Relaxed structures from a DFT study of the reaction N-ZrCl2(NH2)* + NH3 → N-ZrCl(NH2)2* + HCl (co-reactant's ligand exchange; following N-H* + ZrCl4 → N-ZrCl3* + HCl and then N-ZrCl3* + NH3 → N-ZrCl2(NH2)* + HCl; the grafted Zr is bonded to one N and three NH2 of the surface) on β-Si3N4(0001) with 6.0 NH2 and 6.0 NH per nm²

They can include metastable forms, forms that only their symmetry keeps from distorting, and reference structures, such as a clean host or a free molecule. Many lattices were held, and may come from another functional. Learned potentials proposed many of the starting structures, and made any amorphous part.

A slab (2 Cl, 49 H, 71 N, 45 Si and 1 Zr atoms), relaxed in r2SCAN+rVV10 with the first 60 atoms held:
168
Lattice="13.1581 0 0 -6.5791 11.3953 0 0 0 25" pbc="T T F"
H 10.907 0.976 6
H 6.859 1.361 6
H 1.971 1.461 6
H 4.328 4.775 6
H 0.28 5.159 6
H 8.55 5.26 6
H -2.251 8.573 6
H 6.859 8.958 6
H 1.971 9.058 6
H 4.546 1.866 6.36
H -0.657 2.727 6.36
H 9.268 3.005 6.359
H -2.033 5.664 6.36
H 5.922 6.525 6.36
H 2.69 6.803 6.359
H 4.546 9.463 6.36
H -0.657 10.323 6.36
H -3.89 10.602 6.359
N 8.772 0 7.197
Si 10.487 0.212 7.197
Si 7.731 1.378 7.197
Si 1.52 2.207 7.197
N -0.203 2.392 7.197
N 4.609 2.426 7.197
N 8.752 2.779 7.197
N 2.193 3.798 7.197
Si 3.908 4.011 7.197
Si 1.152 5.177 7.197
Si 8.099 6.006 7.197
N -1.97 6.225 7.197
N 6.376 6.19 7.197
N 2.173 6.577 7.197
N -4.386 7.597 7.197
Si -2.672 7.809 7.197
Si 7.731 8.975 7.197
Si 1.52 9.804 7.197
N -0.203 9.989 7.197
N 4.609 10.023 7.197
N -4.406 10.375 7.197
N 4.386 0 8.649
N 10.985 1.02 8.649
N 1.97 1.372 8.649
N 6.782 1.406 8.649
Si 5.059 1.591 8.649
Si -1.152 2.42 8.649
Si 9.251 3.586 8.649
N -2.193 3.798 8.649
N 4.406 4.818 8.649
N 0.203 5.205 8.649
N 8.549 5.171 8.649
Si -1.52 5.39 8.649
Si 5.427 6.218 8.649
Si 2.672 7.384 8.649
N 4.386 7.597 8.649
N -2.173 8.617 8.649
N 1.97 8.969 8.649
N 6.782 9.003 8.649
Si 5.059 9.188 8.649
Si -1.152 10.017 8.649
Si -3.908 11.183 8.649
N 8.777 0.004 10.115
Si 10.497 0.204 10.102
Si 7.74 1.388 10.096
Si 1.507 2.211 10.106
N -0.22 2.401 10.102
N 4.615 2.415 10.096
N 8.76 2.793 10.102
N 2.191 3.8 10.124
Si 3.91 4.001 10.102
Si 1.154 5.187 10.105
Si 8.085 6.004 10.1
N -1.958 6.218 10.104
N 6.36 6.178 10.095
N 2.183 6.583 10.093
N 8.774 7.591 10.11
Si -2.669 7.802 10.092
Si 7.735 8.974 10.094
Si 1.511 9.81 10.085
N -0.214 9.995 10.098
N 4.617 10.011 10.095
N -4.406 10.384 10.096
N 6.785 1.393 11.546
Si 5.066 1.579 11.55
N -2.198 8.64 11.53
N 6.778 8.949 11.528
N 2.001 8.974 11.517
Si 5.074 9.164 11.542
N 4.377 0.001 11.636
N 11 1.012 11.553
N 1.963 1.39 11.568
Si -1.164 2.425 11.569
Si 9.237 3.603 11.572
N 4.412 4.79 11.561
N 0.215 5.225 11.562
N 8.535 5.176 11.553
Si -1.503 5.412 11.581
Si 5.423 6.192 11.562
Si 2.673 7.389 11.551
Si -1.148 10.019 11.577
Si -3.923 11.196 11.554
N -2.2 3.818 11.681
N 4.388 7.579 11.654
N 4.572 2.445 12.948
N 6.423 6.185 12.949
Si 1.53 9.815 12.939
N 4.608 10.055 12.927
N -4.491 10.36 12.934
Si 10.496 0.222 13.01
Si 7.73 1.324 12.988
Si 1.523 2.231 13.021
N -0.171 2.436 12.965
N 8.708 2.729 12.956
Si 3.897 4.023 13.028
Si 1.143 5.18 13.03
Si 8.122 6.01 13.013
N -1.969 6.323 12.971
N 2.158 6.557 12.954
Si -2.701 7.86 12.973
Si 7.698 8.955 12.997
N -0.163 9.966 12.961
N 2.194 3.813 13.145
N 8.763 7.606 13.101
N 2.218 11.38 13.091
H 9.461 2.685 13.645
H -0.497 3.155 13.616
H 2.914 6.504 13.638
H 4.312 1.803 13.692
H -2.354 5.697 13.681
H 6.068 6.834 13.65
H 4.409 9.435 13.705
H -4.726 11.045 13.67
H -3.018 9.722 14.066
N -2.375 8.953 14.336
N 6.78 1.125 14.448
N 10.865 1.102 14.439
N 1.86 1.298 14.449
N 4.323 4.913 14.44
N 0.164 5.074 14.446
N 8.727 5.247 14.432
N 6.769 8.883 14.453
N 1.769 9.113 14.506
H 11.822 1.365 14.621
H 6.025 1.794 14.561
H 5.302 5.091 14.616
H 1.646 8.114 14.63
H 8.415 4.317 14.67
H -0.385 5.887 14.703
H 6.234 9.702 14.709
H 2.8 1.128 14.807
Zr -0.502 10.108 15.049
H 1.252 1.527 15.226
H 8.785 5.853 15.242
H -2.814 8.534 15.163
H 7.335 8.571 15.238
H 2.424 9.493 15.177
H 10.369 0.829 15.279
H 7.374 1.179 15.277
H 3.838 4.634 15.283
H 0.689 4.771 15.258
N -2.113 11.302 15.749
H -2.989 10.873 16.034
Cl -0.489 7.964 16.399
H 4.706 0.587 16.467
Cl 0.984 11 16.95
N -3.845 7.843 17.027
H -2.837 7.721 17.143
H 8.874 7.036 17.461
H -4.094 8.634 17.613

A slab (2 Cl, 49 H, 71 N, 45 Si and 1 Zr atoms), relaxed in r2SCAN+rVV10 with the first 60 atoms held:
168
Lattice="13.1581 0 0 -6.5791 11.3953 0 0 0 25" pbc="T T F"
H 10.907 0.976 6
H 6.859 1.361 6
H 1.971 1.461 6
H 4.328 4.775 6
H 0.28 5.159 6
H 8.55 5.26 6
H -2.251 8.573 6
H 6.859 8.958 6
H 1.971 9.058 6
H 4.546 1.866 6.36
H -0.657 2.727 6.36
H 9.268 3.005 6.359
H -2.033 5.664 6.36
H 5.922 6.525 6.36
H 2.69 6.803 6.359
H 4.546 9.463 6.36
H -0.657 10.323 6.36
H -3.89 10.602 6.359
N 8.772 0 7.197
Si 10.487 0.212 7.197
Si 7.731 1.378 7.197
Si 1.52 2.207 7.197
N -0.203 2.392 7.197
N 4.609 2.426 7.197
N 8.752 2.779 7.197
N 2.193 3.798 7.197
Si 3.908 4.011 7.197
Si 1.152 5.177 7.197
Si 8.099 6.006 7.197
N -1.97 6.225 7.197
N 6.376 6.19 7.197
N 2.173 6.577 7.197
N -4.386 7.597 7.197
Si -2.672 7.809 7.197
Si 7.731 8.975 7.197
Si 1.52 9.804 7.197
N -0.203 9.989 7.197
N 4.609 10.023 7.197
N -4.406 10.375 7.197
N 4.386 0 8.649
N 10.985 1.02 8.649
N 1.97 1.372 8.649
N 6.782 1.406 8.649
Si 5.059 1.591 8.649
Si -1.152 2.42 8.649
Si 9.251 3.586 8.649
N -2.193 3.798 8.649
N 4.406 4.818 8.649
N 0.203 5.205 8.649
N 8.549 5.171 8.649
Si -1.52 5.39 8.649
Si 5.427 6.218 8.649
Si 2.672 7.384 8.649
N 4.386 7.597 8.649
N -2.173 8.617 8.649
N 1.97 8.969 8.649
N 6.782 9.003 8.649
Si 5.059 9.188 8.649
Si -1.152 10.017 8.649
Si -3.908 11.183 8.649
N 8.767 0 10.119
Si 10.487 0.202 10.098
Si 7.733 1.389 10.11
Si 1.515 2.205 10.102
N -0.212 2.378 10.096
N 4.61 2.414 10.099
N 8.763 2.788 10.091
N 2.188 3.797 10.109
Si 3.906 4.002 10.093
Si 1.162 5.189 10.095
Si 8.084 6.006 10.097
N -1.959 6.22 10.096
N 6.36 6.191 10.092
N 2.177 6.594 10.095
N -4.385 7.595 10.121
Si -2.667 7.805 10.101
Si 7.734 8.98 10.095
Si 1.5 9.806 10.092
N -0.226 9.981 10.124
N 4.61 10.011 10.09
N -4.395 10.379 10.099
Si 9.275 3.605 11.538
N 4.371 4.834 11.529
N 0.221 5.228 11.544
N 8.532 5.164 11.543
Si -1.492 5.387 11.549
Si 5.401 6.208 11.543
N 1.972 8.983 11.54
N 6.776 8.979 11.534
Si 5.065 9.179 11.543
N 10.992 0.997 11.552
N 1.991 1.382 11.558
N 6.795 1.418 11.577
Si 5.067 1.593 11.566
Si -1.15 2.394 11.559
N -2.167 3.799 11.629
Si 2.658 7.399 11.56
N -2.196 8.611 11.574
Si -1.151 10.002 11.627
Si -3.897 11.185 11.56
N -2.182 11.393 11.635
N 4.375 7.598 11.655
N 8.832 2.734 12.921
N -2.012 6.245 12.94
N 6.396 6.181 12.931
N 4.564 10.057 12.926
N -4.421 10.314 12.939
Si 10.457 0.227 13.01
Si 7.749 1.425 13.029
Si 1.546 2.22 13.007
N -0.156 2.382 12.955
N 4.584 2.466 12.956
Si 3.9 4.026 12.992
Si 1.142 5.156 13.005
Si 8.088 5.982 13
N 2.152 6.547 12.965
Si -2.736 7.78 12.977
Si 7.703 8.961 12.995
Si 1.494 9.843 12.958
N 8.75 0.013 13.116
N 2.203 3.806 13.098
N 8.723 7.579 13.115
N -0.204 9.927 13.058
H 9.607 2.661 13.581
H -0.467 3.11 13.607
H -2.401 5.602 13.631
H 2.937 6.439 13.614
H 6.043 6.832 13.63
H 5.321 2.39 13.679
H 4.335 9.423 13.682
H -4.46 10.957 13.74
H 4.475 0.202 14.131
N 10.853 1.096 14.441
N 4.322 4.913 14.414
N 0.135 4.966 14.39
N 8.668 5.182 14.417
N 6.728 8.919 14.424
N 1.956 1.343 14.457
N 6.846 1.761 14.452
H 8.397 4.213 14.518
H 1.803 8.029 14.464
N 1.785 9.046 14.486
H 11.81 1.36 14.619
H 5.307 5.061 14.586
H -0.445 5.755 14.643
N -2.31 8.491 14.552
H 6.169 9.734 14.636
H -3.002 9.215 14.746
H 6.215 1.05 14.844
H 2.836 1.634 14.866
N -1.785 11.255 15.033
H 1.229 1.365 15.161
H 7.452 2.073 15.203
H 0.675 4.717 15.212
H -2.423 7.74 15.234
H 2.443 9.418 15.159
Zr -0.439 9.662 15.205
H 10.339 0.851 15.278
H 3.857 4.582 15.251
H 8.522 5.691 15.28
H 7.207 8.585 15.251
H 4.171 0.213 15.747
Cl -0.066 7.428 16.426
Cl 1.051 10.929 16.835
H -2.736 9.766 17.288
N -1.721 9.755 17.309
H -1.394 10.604 17.763
H -1.414 8.966 17.872

A slab (2 Cl, 49 H, 71 N, 45 Si and 1 Zr atoms), relaxed in r2SCAN+rVV10 with the first 60 atoms held:
168
Lattice="13.1581 0 0 -6.5791 11.3953 0 0 0 25" pbc="T T F"
H 10.907 0.976 6
H 6.859 1.361 6
H 1.971 1.461 6
H 4.328 4.775 6
H 0.28 5.159 6
H 8.55 5.26 6
H -2.251 8.573 6
H 6.859 8.958 6
H 1.971 9.058 6
H 4.546 1.866 6.36
H -0.657 2.727 6.36
H 9.268 3.005 6.359
H -2.033 5.664 6.36
H 5.922 6.525 6.36
H 2.69 6.803 6.359
H 4.546 9.463 6.36
H -0.657 10.323 6.36
H -3.89 10.602 6.359
N 8.772 0 7.197
Si 10.487 0.212 7.197
Si 7.731 1.378 7.197
Si 1.52 2.207 7.197
N -0.203 2.392 7.197
N 4.609 2.426 7.197
N 8.752 2.779 7.197
N 2.193 3.798 7.197
Si 3.908 4.011 7.197
Si 1.152 5.177 7.197
Si 8.099 6.006 7.197
N -1.97 6.225 7.197
N 6.376 6.19 7.197
N 2.173 6.577 7.197
N -4.386 7.597 7.197
Si -2.672 7.809 7.197
Si 7.731 8.975 7.197
Si 1.52 9.804 7.197
N -0.203 9.989 7.197
N 4.609 10.023 7.197
N -4.406 10.375 7.197
N 4.386 0 8.649
N 10.985 1.02 8.649
N 1.97 1.372 8.649
N 6.782 1.406 8.649
Si 5.059 1.591 8.649
Si -1.152 2.42 8.649
Si 9.251 3.586 8.649
N -2.193 3.798 8.649
N 4.406 4.818 8.649
N 0.203 5.205 8.649
N 8.549 5.171 8.649
Si -1.52 5.39 8.649
Si 5.427 6.218 8.649
Si 2.672 7.384 8.649
N 4.386 7.597 8.649
N -2.173 8.617 8.649
N 1.97 8.969 8.649
N 6.782 9.003 8.649
Si 5.059 9.188 8.649
Si -1.152 10.017 8.649
Si -3.908 11.183 8.649
N 8.777 0.004 10.115
Si 10.497 0.204 10.102
Si 7.74 1.388 10.096
Si 1.507 2.211 10.106
N -0.22 2.401 10.102
N 4.615 2.415 10.096
N 8.761 2.793 10.102
N 2.191 3.8 10.124
Si 3.91 4.001 10.102
Si 1.154 5.187 10.105
Si 8.085 6.004 10.1
N -1.958 6.218 10.104
N 6.36 6.179 10.095
N 2.183 6.583 10.093
N -4.384 7.591 10.109
Si -2.669 7.802 10.092
Si 7.735 8.974 10.094
Si 1.511 9.81 10.085
N -0.213 9.995 10.098
N 4.616 10.01 10.095
N -4.406 10.384 10.096
N 6.785 1.393 11.546
Si 5.066 1.579 11.549
N -2.197 8.639 11.531
N 6.778 8.949 11.528
N 2.001 8.974 11.517
Si 5.074 9.163 11.542
N 4.377 0.001 11.636
N 11 1.012 11.553
N 1.963 1.391 11.568
Si -1.164 2.425 11.568
Si 9.237 3.603 11.572
N 4.412 4.789 11.56
N 0.215 5.225 11.562
N 8.535 5.177 11.554
Si -1.503 5.412 11.581
Si 5.422 6.192 11.562
Si 2.673 7.389 11.551
Si -1.147 10.019 11.578
Si -3.923 11.196 11.554
N -2.2 3.818 11.681
N 4.388 7.579 11.653
N 4.571 2.444 12.948
N 6.422 6.185 12.948
Si 1.531 9.815 12.939
N 4.608 10.055 12.927
N -4.49 10.36 12.934
Si 10.497 0.222 13.01
Si 7.73 1.325 12.988
Si 1.522 2.232 13.021
N -0.172 2.435 12.964
N 8.708 2.73 12.955
Si 3.897 4.022 13.028
Si 1.143 5.18 13.03
Si 8.122 6.011 13.014
N -1.969 6.323 12.971
N 2.158 6.557 12.953
Si -2.701 7.86 12.974
Si 7.698 8.955 12.997
N -0.163 9.966 12.961
N 2.194 3.813 13.145
N 8.763 7.606 13.103
N 2.219 11.381 13.091
H 9.46 2.687 13.646
H -0.498 3.154 13.616
H 2.914 6.505 13.638
H 6.066 6.833 13.65
H 4.311 1.801 13.691
H -2.354 5.697 13.681
H 4.413 9.436 13.706
H -4.723 11.046 13.671
H -3.016 9.721 14.068
N -2.373 8.953 14.337
N 6.779 1.127 14.447
N 10.866 1.099 14.44
N 4.324 4.912 14.44
N 0.164 5.075 14.446
N 8.722 5.246 14.435
N 1.858 1.3 14.45
N 6.768 8.886 14.452
N 1.77 9.114 14.506
H 11.822 1.364 14.624
H 6.023 1.793 14.557
H 5.304 5.088 14.617
H 1.646 8.115 14.63
H 8.406 4.318 14.673
H -0.385 5.887 14.703
H 6.235 9.708 14.706
H 2.796 1.14 14.814
Zr -0.5 10.111 15.049
H 1.241 1.521 15.222
H 8.778 5.853 15.244
H -2.811 8.535 15.165
H 7.331 8.573 15.238
H 2.428 9.493 15.174
H 10.366 0.83 15.279
H 7.373 1.186 15.278
H 3.838 4.633 15.282
H 0.688 4.769 15.258
N -2.113 11.301 15.751
H -2.994 10.872 16.023
Cl -0.485 7.969 16.404
H 4.701 0.581 16.475
Cl 0.985 11.005 16.948
N -3.838 7.879 17.04
H -2.834 7.737 17.159
H 8.865 7.092 17.493
H -4.067 8.689 17.609

A slab (1 Cl, 48 H, 71 N, 45 Si and 1 Zr atoms), relaxed in r2SCAN+rVV10 with the first 60 atoms held:
166
Lattice="13.1581 0 0 -6.5791 11.3953 0 0 0 25" pbc="T T F"
H 10.907 0.976 6
H 6.859 1.361 6
H 1.971 1.461 6
H 4.328 4.775 6
H 0.28 5.159 6
H 8.55 5.26 6
H -2.251 8.573 6
H 6.859 8.958 6
H 1.971 9.058 6
H 4.546 1.866 6.36
H -0.657 2.727 6.36
H 9.268 3.005 6.359
H -2.033 5.664 6.36
H 5.922 6.525 6.36
H 2.69 6.803 6.359
H 4.546 9.463 6.36
H -0.657 10.323 6.36
H -3.89 10.602 6.359
N 8.772 0 7.197
Si 10.487 0.212 7.197
Si 7.731 1.378 7.197
Si 1.52 2.207 7.197
N -0.203 2.392 7.197
N 4.609 2.426 7.197
N 8.752 2.779 7.197
N 2.193 3.798 7.197
Si 3.908 4.011 7.197
Si 1.152 5.177 7.197
Si 8.099 6.006 7.197
N -1.97 6.225 7.197
N 6.376 6.19 7.197
N 2.173 6.577 7.197
N -4.386 7.597 7.197
Si -2.672 7.809 7.197
Si 7.731 8.975 7.197
Si 1.52 9.804 7.197
N -0.203 9.989 7.197
N 4.609 10.023 7.197
N -4.406 10.375 7.197
N 4.386 0 8.649
N 10.985 1.02 8.649
N 1.97 1.372 8.649
N 6.782 1.406 8.649
Si 5.059 1.591 8.649
Si -1.152 2.42 8.649
Si 9.251 3.586 8.649
N -2.193 3.798 8.649
N 4.406 4.818 8.649
N 0.203 5.205 8.649
N 8.549 5.171 8.649
Si -1.52 5.39 8.649
Si 5.427 6.218 8.649
Si 2.672 7.384 8.649
N 4.386 7.597 8.649
N -2.173 8.617 8.649
N 1.97 8.969 8.649
N 6.782 9.003 8.649
Si 5.059 9.188 8.649
Si -1.152 10.017 8.649
Si -3.908 11.183 8.649
N 8.773 0.001 10.118
Si 10.494 0.199 10.098
Si 7.738 1.387 10.092
Si 1.504 2.209 10.099
N -0.22 2.401 10.093
N 4.612 2.41 10.095
N 8.755 2.792 10.098
N 2.192 3.797 10.131
Si 3.911 3.998 10.102
Si 1.156 5.186 10.103
Si 8.086 6.006 10.102
N -1.959 6.217 10.099
N 6.361 6.186 10.095
N 2.186 6.58 10.089
N -4.381 7.596 10.128
Si -2.66 7.806 10.104
Si 7.739 8.981 10.098
Si 1.503 9.806 10.092
N -0.221 9.994 10.11
N 4.621 10.011 10.093
N -4.4 10.387 10.095
N 10.997 1.008 11.545
N 6.783 1.404 11.542
Si -1.175 2.422 11.547
Si 2.675 7.391 11.547
N 1.986 8.968 11.519
N 6.794 9.006 11.547
N 1.949 1.376 11.555
Si 5.063 1.579 11.551
Si 9.232 3.599 11.565
N 4.415 4.788 11.56
N 0.213 5.212 11.558
N 8.524 5.172 11.558
Si -1.505 5.397 11.566
Si 5.418 6.197 11.559
N 4.392 7.588 11.645
N -2.173 8.62 11.558
Si 5.076 9.177 11.551
Si -1.127 10.009 11.617
Si -3.911 11.196 11.551
N 10.951 3.81 11.657
N -2.195 11.391 11.666
N -0.181 2.434 12.931
N 4.543 2.433 12.947
N 8.726 2.713 12.949
N 6.416 6.198 12.945
N 2.168 6.523 12.926
N 4.596 10.047 12.939
N -4.435 10.324 12.927
Si 10.501 0.22 13.003
Si 7.742 1.312 12.972
Si 1.507 2.218 13.002
Si 3.891 4.023 13.026
Si 1.142 5.165 13.025
Si 8.11 6.002 13.021
N -1.998 6.281 12.952
Si -2.706 7.832 12.992
Si 7.704 8.953 13.016
Si 1.551 9.787 12.973
N -0.14 10.007 13.007
N 8.754 7.596 13.148
N 2.223 11.375 13.111
N 2.189 3.79 13.177
H 4.072 1.799 13.594
H 9.499 2.644 13.616
H -0.508 3.124 13.61
H -2.398 5.647 13.646
H 2.895 6.526 13.642
H 6.067 6.867 13.632
H 4.145 9.421 13.611
H -3.832 10.503 13.721
H 5.901 1.82 14.286
N 10.888 1.125 14.424
N 6.715 1.211 14.402
N 1.971 1.361 14.444
N 4.332 4.914 14.431
N 0.157 5.08 14.44
N 8.7 5.191 14.422
N 6.737 8.884 14.438
N 2.13 9.008 14.396
N -2.232 8.676 14.467
H 1.433 0.519 14.615
H 11.855 1.375 14.574
H 8.411 4.237 14.581
H 5.311 5.114 14.58
H -0.432 5.878 14.641
H 1.784 8.089 14.637
H 6.04 9.595 14.601
H -3.039 8.943 15.025
H -1.725 8.017 15.071
Zr -0.541 10.351 15.103
H 7.203 1.536 15.231
H 2.16 9.598 15.226
H 3.534 0.253 15.327
H 10.466 0.757 15.268
H 1.922 1.96 15.263
H 3.876 4.626 15.287
H 0.684 4.846 15.274
H 8.71 5.732 15.276
H 7.193 8.583 15.288
N -2.218 11.296 15.805
N 0.896 10.976 16.521
H 8.047 0.415 16.583
H 4.497 0.468 16.637
Cl -0.208 8.237 16.592
H 1.086 10.404 17.335

A slab (1 Cl, 48 H, 71 N, 45 Si and 1 Zr atoms), relaxed in r2SCAN+rVV10 with the first 60 atoms held:
166
Lattice="13.1581 0 0 -6.5791 11.3953 0 0 0 25" pbc="T T F"
H 10.907 0.976 6
H 6.859 1.361 6
H 1.971 1.461 6
H 4.328 4.775 6
H 0.28 5.159 6
H 8.55 5.26 6
H -2.251 8.573 6
H 6.859 8.958 6
H 1.971 9.058 6
H 4.546 1.866 6.36
H -0.657 2.727 6.36
H 9.268 3.005 6.359
H -2.033 5.664 6.36
H 5.922 6.525 6.36
H 2.69 6.803 6.359
H 4.546 9.463 6.36
H -0.657 10.323 6.36
H -3.89 10.602 6.359
N 8.772 0 7.197
Si 10.487 0.212 7.197
Si 7.731 1.378 7.197
Si 1.52 2.207 7.197
N -0.203 2.392 7.197
N 4.609 2.426 7.197
N 8.752 2.779 7.197
N 2.193 3.798 7.197
Si 3.908 4.011 7.197
Si 1.152 5.177 7.197
Si 8.099 6.006 7.197
N -1.97 6.225 7.197
N 6.376 6.19 7.197
N 2.173 6.577 7.197
N -4.386 7.597 7.197
Si -2.672 7.809 7.197
Si 7.731 8.975 7.197
Si 1.52 9.804 7.197
N -0.203 9.989 7.197
N 4.609 10.023 7.197
N -4.406 10.375 7.197
N 4.386 0 8.649
N 10.985 1.02 8.649
N 1.97 1.372 8.649
N 6.782 1.406 8.649
Si 5.059 1.591 8.649
Si -1.152 2.42 8.649
Si 9.251 3.586 8.649
N -2.193 3.798 8.649
N 4.406 4.818 8.649
N 0.203 5.205 8.649
N 8.549 5.171 8.649
Si -1.52 5.39 8.649
Si 5.427 6.218 8.649
Si 2.672 7.384 8.649
N 4.386 7.597 8.649
N -2.173 8.617 8.649
N 1.97 8.969 8.649
N 6.782 9.003 8.649
Si 5.059 9.188 8.649
Si -1.152 10.017 8.649
Si -3.908 11.183 8.649
N 8.776 0.004 10.115
Si 10.496 0.204 10.101
Si 7.74 1.388 10.095
Si 1.508 2.208 10.107
N -0.219 2.4 10.101
N 4.615 2.415 10.096
N 8.762 2.792 10.1
N 2.19 3.798 10.126
Si 3.909 4 10.101
Si 1.154 5.186 10.105
Si 8.085 6.004 10.1
N -1.957 6.22 10.104
N 6.36 6.178 10.095
N 2.184 6.581 10.092
N -4.384 7.592 10.115
Si -2.667 7.805 10.096
Si 7.735 8.975 10.093
Si 1.508 9.809 10.086
N -0.216 9.992 10.099
N 4.617 10.011 10.093
N -4.404 10.383 10.097
N 6.787 1.399 11.544
Si 2.672 7.389 11.549
N -2.201 8.641 11.541
N 2.001 8.973 11.516
N 6.776 8.951 11.526
Si 5.071 9.164 11.538
N 4.379 0.003 11.634
N 11.002 1.012 11.551
N 1.962 1.385 11.57
Si 5.067 1.58 11.551
Si -1.162 2.426 11.568
Si 9.241 3.602 11.567
N 4.409 4.789 11.56
N 0.215 5.227 11.564
N 8.532 5.174 11.553
Si -1.502 5.413 11.58
Si 5.419 6.191 11.559
Si -1.144 10.022 11.586
Si -3.917 11.191 11.558
N -2.197 3.819 11.677
N 4.387 7.579 11.652
N 8.72 2.725 12.948
N 6.417 6.185 12.947
Si 1.529 9.816 12.939
N 4.598 10.054 12.922
N -4.48 10.346 12.938
Si 10.493 0.224 13.006
Si 7.731 1.328 12.985
Si 1.524 2.227 13.022
N -0.17 2.438 12.964
N 4.581 2.448 12.95
Si 3.897 4.02 13.028
Si 1.144 5.179 13.031
Si 8.115 6.003 13.013
N -1.979 6.318 12.971
N 2.161 6.554 12.952
Si -2.708 7.858 12.982
Si 7.694 8.954 12.992
N -0.154 9.987 12.959
N 2.194 3.811 13.148
N 8.752 7.6 13.123
N 2.217 11.383 13.092
H 9.479 2.669 13.63
H -0.497 3.156 13.615
H 2.919 6.501 13.634
H 6.061 6.841 13.641
H 4.358 1.808 13.708
H -2.362 5.687 13.677
H 4.356 9.426 13.681
H -4.717 11.032 13.674
H -3.078 9.62 14.266
N 10.867 1.1 14.437
N 1.862 1.291 14.446
N 4.323 4.912 14.44
N 0.166 5.082 14.448
N 8.708 5.207 14.421
N -2.358 8.892 14.384
N 6.732 8.903 14.431
N 6.796 1.17 14.458
N 1.787 9.108 14.501
H 11.824 1.358 14.625
H 6.122 1.909 14.621
H 8.415 4.256 14.594
H 5.302 5.093 14.614
H 1.683 8.109 14.629
H 6.181 9.723 14.644
H -0.383 5.896 14.702
H 2.806 1.087 14.78
Zr -0.488 10.165 15.067
H 1.282 1.544 15.236
H -2.572 8.373 15.235
H 7.253 8.607 15.248
H 2.446 9.513 15.151
H 10.358 0.832 15.271
H 7.437 1.091 15.255
H 3.838 4.634 15.283
H 0.69 4.78 15.262
H 8.72 5.756 15.27
N -2.13 11.37 15.716
H -2.946 10.916 16.12
H 4.67 0.747 16.34
Cl -0.472 8.033 16.484
N 0.874 10.922 16.584
H 1.289 10.195 17.162
H 7.066 0.19 17.254
